Crystal, Symmetry, System, Method, Remark, Substitution energy [eV]
ZrTa₂C₃, No. 164, "scandium incorporated on the zirconium sublattice, 1 in 4", PBEsol, -, 0.07
Ag₆AlBi, No. 25, "silicon incorporated on the aluminum sublattice, 1 in 4", MACE-MPA-0 (machine-learned potential), -, 0.95
Ti4Si3Ge, Fmmm, "Sb substituting for Ge, 1 in 4", r²SCAN+rVV10, doubtful: it includes the strain energy of another functional's geometry, 0.92
Sn₂PtSSe₅, No. 156, "iodine incorporated on the sulfur sublattice, 1 in 4", r2SCAN, doubtful: it includes the strain energy of another functional's geometry, 0.54
NbWS₃Se, No. 156, "tantalum incorporated on the tungsten sublattice, 1 in 4", PBE+D3(BJ), -, -0.63
TaCuS₂, No. 186, "vanadium incorporated on the tantalum sublattice, 1 in 8", PBE, -, 0.35
Cd₅S₂SeTe₂, No. 8, "iodine incorporated on the sulfur sublattice (site 2 of 2), 1 in 6", r²SCAN+D3(BJ)-ATM, doubtful: it includes the strain energy of another functional's geometry, 1.05
Ba₄Nb₂O₉, No. 176, "lanthanum incorporated on the barium sublattice (site 3 of 3), 1 in 8", PBE, doubtful: it includes the strain energy of another functional's geometry, -0.27
rocksalt titanium nitride, No. 225, "carbon incorporated on the nitrogen sublattice, 1 in 16", MACE-MPA-0 (machine-learned potential), -, 1.39
rutile vanadium dioxide, No. 136, "nitrogen incorporated on the oxygen sublattice, 1 in 16", PBE, doubtful: it includes the strain energy of another functional's geometry, 2.72
NbC, I4/mmm, "B substituting for C, under +1.6% of biaxial strain in the (001) plane, 1 in 16", PET-OMAD-S (machine-learned potential), -, -0.02
diamond cubic Si, Fd-3m, "In substituting for Si, 1 in 32", LDA, doubtful: it includes the strain energy of another functional's geometry, 1.22
Ba₃CdF₈, No. 6, "potassium incorporated on the barium sublattice (site 1 of 3), 1 in 6", PBE+D3(BJ), doubtful: it includes the strain energy of another functional's geometry, 6.21
Ta3AlC2, P63/mmc, "B substituting for C, 1 in 16", PBE, -, 0.19
alpha-iron(III) fluoride, -, "chlorine incorporated on the fluorine sublattice, 1 in 24", PBEsol, not the ground state, 2.34
ordered Ge₁.₅Si₁.₅N₄, No. 174, "oxygen incorporated on the nitrogen sublattice (next to 2 Ge and 1 Si), 1 in 16", r2SCAN, doubtful: it includes the strain energy of another functional's geometry, 0.15
Cu2ZnSiSe4, I-4, "Bi substituting for Si, 1 in 4", PBEsol, -, 1.42
ordered Cd₀.₅Zn₀.₅Te, No. 156, "bismuth incorporated on the cadmium sublattice, 1 in 9", PET-OMat-S (machine-learned potential), -, 1.56
Sc5In2N7, Immm, "Hg substituting for In, 1 in 4", LDA, doubtful: it includes the strain energy of another functional's geometry, 3.07
TaNbC2, P-6m2, "B substituting for C (next to 6 Ta), 1 in 16", SevenNet-0 (machine-learned potential), -, -0.09
Cr₂WMoN₄, No. 156, "titanium incorporated on the molybdenum sublattice, 1 in 4", PBE, -, -2.47
NbWS2Se2, P3m1, "Sb substituting for Se (next to 3 Nb), 1 in 8", PET-MAD-S 1.6 (machine-learned potential), doubtful: it includes the strain energy of another functional's geometry, 1.93
LuAl3, P63/mmc, "Pb substituting for Al, 1 in 18", PET-OMat-S (machine-learned potential), -, 1.10
Zr₄PtPd₃Si₄, No. 6, "vanadium incorporated on the zirconium sublattice (site 2 of 4), 1 in 8", PBE, -, 1.85
ordered Ge₀.₂₅Si₀.₇₅, No. 6, "gallium incorporated on the silicon sublattice (site 2 of 9), 1 in 18", LDA, doubtful: it includes the strain energy of another functional's geometry, 0.58
HfSn₃O₈, No. 47, "zirconium incorporated on the tin sublattice (site 2 of 3), 1 in 6", PBEsol, -, -4.91
shandite-type Rh₃Sn₂S₂, -, "bismuth incorporated on the sulfur sublattice, 1 in 8", r2SCAN, -, 1.93
MoNiSi, No. 216, "copper incorporated on the nickel sublattice, 1 in 8", PET-OMat-S (machine-learned potential), -, 1.45
TaSiC₂, No. 186, "nitrogen incorporated on the carbon sublattice (next to 4 Ta), 1 in 24", PET-OMAD-S (machine-learned potential), -, -1.94
ZrSiC₂, No. 186, "lanthanum incorporated on the zirconium sublattice, 1 in 8", PET-OMat-S (machine-learned potential), -, 2.54
ordered W₀.₅Mo₀.₅Se₂, -, "phosphorus incorporated on the selenium sublattice (next to 2 Mo and 1 W) in a sheet, 1 in 24", MACE-MPA-0 (machine-learned potential), -, 1.08
LiH₂N, No. 5, "cadmium incorporated on the lithium sublattice (4-fold site), 1 in 8", PBEsol, -, 3.18